compound  symmetry  theory  remark  result
TaNbP2O10  Amm2  HISS  -  transverse elastic wave velocity in the polycrystal 3.288 km/s; elastic Debye temperature θ_D 465.1 K
NiSnF6  R-3  r2SCAN  -  calculated E_g 3.08 eV
BaSiCl4F2  I4/mmm  PBEsol  doubtful  electron effective mass m* 0.60 m0
ordered YSn0.5Ge0.5  Pm  rev-vdW-DF2  -  density of states within about 0.4 eV of the Fermi energy 0.540 states/eV per atom; excess enthalpy over a mechanical mixture of Cmcm YSn and Cmcm YGe 26.26 meV/atom
TlPd5As  P4/mmm  PET-OMat-S (machine-learned potential)  without LO-TO splitting  top zone-centre optical mode 222 1/cm
Na2CdPb  F-43m  r2SCAN+rVV10  -  density of states within about 0.2 eV of the Fermi energy 0.118 states/eV per atom
wolframite-type InVO4  -  TPSSh  -  calculated E_g 2.58 eV
WVGe2Si2  Cm  PBEsol  -  lowest Γ-point phonon frequency excluding acoustic modes (imaginary reported as negative) 162.5 1/cm; electron-phonon interaction constant lambda 0.210; 300 K electron mean free path 10.43 nm